First-principles data

When the Hf4NiAl(101) surface (space group P4/mcc, no. 124) (thickness t = 4.1 Å) is calculated with LDA, the electronic DOS in a window of about ±0.2 eV centered on the Fermi energy is 1.102 states/eV per atom.

We ran r2SCAN on a neutral Si-on-Mo antisite (site 1 of 2) in Nb2Mo3Si10 (space group Fmmm) (45-atom cell) and found that its electronic DOS in a window of about ±0.4 eV centered on the Fermi energy is 0.206 states/eV per atom.

We ran vdW-DF3-opt1 on the (001) face of LiO2 (lithium superoxide) (space group Pbca, no. 61) (thickness t = 11.0 Å) and found that its computed band gap is 0.37 eV.

When the (001) surface of YZr5Zn6 (space group Immm) (14.1 Å film) is calculated with r2SCAN, the average nearest-neighbor distance is 2.854 Å, the geometric slab thickness excluding atomic radii is 12.04 Å and the shortest interatomic distance is 2.807 Å.

We ran r2SCAN+SOC on a neutral missing N atom in Y2PtN2 (space group I4/mmm, no. 139) (25-atom supercell, elemental reference states) (remark: doubtful: it includes the strain energy of another functional's geometry) and found that its defect formation energy is 2.42 eV.

We ran PET-OMat-S (machine-learned potential) on the Zr2Co2Cu(101) surface (space group P4/mbm, no. 127) (thickness t = 12.2 Å) and found that its surface energy is 1.67 J/m^2.

When a neutral Ag interstitial in Ca4MgAg (space group P4/mmm) (24-atom cell) is calculated with r2SCAN+SOC, the electronic DOS in a window of about ±0.4 eV centered on the Fermi energy is 0.800 states/eV per atom.

When the neutral O interstitial in CaMgIn (space group I4/mmm, no. 139) (simulation box of 30 atoms) is calculated with r2SCAN+rVV10, the electronic DOS in a window of about ±0.4 eV centered on the Fermi energy is 0.592 states/eV per atom.

When a neutral As vacancy (next to 3 Ga and 1 In) in InGa3As3Sb (space group Pm) (32-atom cell, from the pure elements) is calculated with PBEsol, the defect formation energy is 2.54 eV.

We ran r2SCAN on Ga2Al3PSb2As2 (space group C2, no. 5) and found that its hole eff. mass (directional harmonic avg.) is 0.210 mₑ and its ΔH_mix relative to Ga2Al3PAs4 (Imm2) and Ga2Al3PSb4 (Imm2) is 13.30 meV/atom.

We ran r2SCAN+SOC on Na substituting for Ca (14-fold site) in Ca2PdAu3In2 (space group P3m1) (1 in 8) and found that its electronic DOS in a window of about ±0.4 eV centered on the Fermi energy is 0.416 states/eV per atom.

When a neutral Cu-on-Al antisite (site 1 of 3) in La2Ir3CuAl4 (space group C222) (30-atom cell, from the pure elements) is calculated with rev-vdW-DF2 (remark: doubtful: it includes the strain energy of another functional's geometry), the defect formation energy is 1.23 eV.

When neutral Sb on the Ca site (9-fold site) in Ca3Cu2Mn2Sb4 (space group P-3m1, no. 164) (simulation box of 33 atoms) is calculated with r2SCAN, the electronic DOS in a window of about ±0.4 eV centered on the Fermi energy is 0.245 states/eV per atom, the electron spin polarization in an energy window around E_F is 1.14 %, the total spin moment m_s of the cell is 0.745 μB and the largest single-site spin moment (m_max) is 4.095 μB.

When a neutral missing Cr atom in Cu2Cr3AsS8 (space group R-3m, no. 166) (28-atom supercell, elemental reference states) is calculated with PBEsol, the defect formation energy is 3.77 eV.

When a neutral missing Nb atom in NbRu3Al2 (space group P4/mmm, no. 123) (24-atom supercell, elemental reference states) is calculated with HSE06 (remark: doubtful: it includes the strain energy of another functional's geometry), the defect formation energy is 5.46 eV.

We ran MACE-MPA-0+D3(BJ) (machine-learned potential) on Cu2CdO4 (space group I41/a, no. 88) and found that its single-crystal elastic constant C44 is 45.45 GPa and its ν_VRH is 0.344.

When a substitutional Re impurity at the Mn site in MnAg3Se4 (space group I-42m, no. 121) (1/4 substitution) is calculated with MS1 (remark: doubtful: it includes the strain energy of another functional's geometry), the ΔE_sub is 0.96 eV.

When the Zn2Ge3O8(100) surface (space group C2/m, no. 12) (thickness t = 14.4 Å) is calculated with PBEsol, the computed minimum direct band gap is 2.433 eV.

We ran MACE-MPA-0+D3(BJ) (machine-learned potential) on a substitutional In impurity at the Pb site in BaPb2C2O6F2 (space group R-3m, no. 166) (1/8 substitution) and found that its ΔE_sub is 1.07 eV.

We ran optB86b-vdW on MgLa2P2 (space group P4/mbm, no. 127) (remark: doubtful: it includes the strain energy of another functional's geometry) and found that its formation enthalpy is -1.23 eV/atom.

We ran HSE12 on the K2TiBr4I2(001) surface (space group C2/m, no. 12) (thickness t = 6.2 Å) and found that its computed minimum direct band gap is 2.755 eV.

We ran r2SCAN on a substitutional Sb impurity at the Cd site in CdZnO2 (space group Cmmm, no. 65) (1/8 substitution) and found that its unit-cell parameter a is 7.885 Å, its lattice parameter b is 8.708 Å, its c lattice constant is 3.376 Å, its ⟨d⟩ from the doped site to its 4 NNs is 2.272 Å and its volume change per atom is -0.389 %.

When Se substituting for S in rock-salt ScS (space group Fm-3m) (12.5% Se) is calculated with optB88-vdW, the electronic DOS in a window of about ±0.4 eV centered on the Fermi energy is 0.520 states/eV per atom.

When Ga2BP3 (space group Cm, no. 8) is calculated with r2SCAN+SOC, the effective mass of electrons is 0.31 mₑ.